Calculated properties

formula & space group & case & theory & remark & result \\
\hline
Sr4Ni3AuIn4 & Pm, no. 6 & - & r²SCAN & - & formation energy from the elements -0.39 eV atom⁻¹ \\
PtPd3Ni4 & I4/mmm & +1.5% biaxial strain in the (001) plane & EAM (force field) & - & atomic volume 13.0 Å³/atom \\
LaPtSn & F-43m, no. 216 & - & r²SCAN+SOC & - & N(E) within ~0.2 eV of EF 1.730 states/eV per atom \\
Y5Pb2O12 & C2/m, no. 12 & - & BEEF-vdW & - & calculated bandgap energy 0.00 eV \\
TiTaIrNi5 & Pmm2 & -1% biaxial strain in the (010) plane & r²SCAN & doubtful: the average over energy may be far from the value at the Fermi level itself, and can even change the other way & N(E) within ~0.2 eV of EF 0.300 states/eV per atom \\
CH6N4O4 & P21/c & at 2 GPa & r²SCAN+D3(BJ) & doubtful & harmonic mean of the directional hole effective masses 2.164 mₑ \\
PtCuO2 & P2/m, no. 10 & on the lattice of PtAgO2 & HSE & - & calculated lowest direct bandgap 1.424 eV \\
Fe9Al2Si & P-3m1, no. 164 & - & r²SCAN & - & elastic stiffness constant C13 76.37 GPa; elastic stiffness constant C33 339.8 GPa; elastic stiffness constant C44 60.89 GPa; largest atomic spin magnetic moment 2.587 Bohr magnetons; Hill-averaged Poisson ratio 0.312; longitudinal wave speed cL in a polycrystal 6.234 km/s \\
Ru4PtCu3Al8 & Amm2, no. 38 & - & r²SCAN & - & N(E) within ~0.4 eV of EF 0.290 states/eV per atom \\
Au6InSn & Pmmm & - & r²SCAN & - & ρ_calc 15.25 g/cm^3; average nearest-neighbor distance 2.790 Å \\
SnGeSe2 & Pm & +0.75% uniaxial strain along [010] & r²SCAN+rVV10 & doubtful & electron effective mass m* 0.32 mₑ \\
SrCa5Ir2O12 & P1, no. 1 & - & r²SCAN & - & largest atomic spin magnetic moment 1.670 Bohr magnetons \\
Ru2GeSi & P21, no. 4 & +1.2% biaxial strain in the (010) plane & r²SCAN & - & atomic volume 13.9 Å³/atom \\
Bi2Si3O9 & P63/m, no. 176 & - & SevenNet-0+D3(BJ) (machine-learned potential) & - & atomic volume 13.8 Å³/atom \\
Zn8S3O2SeTe2 & Pmm2, no. 25 & - & GGA-PBEsol & - & reflectance (589 nm) 20.52 %; 589 nm refractive index 2.643; optical extinction coefficient at a wavelength of 589 nm 0.172; 193 nm refractive index 1.931; optical extinction coefficient at a wavelength of 193 nm 2.183 \\
C16H11N3 & P-1 & at 2 GPa & HSE06+D3 & - & maximum distance from H to its first-shell neighbors 1.083 Å; volume change -11.56 % \\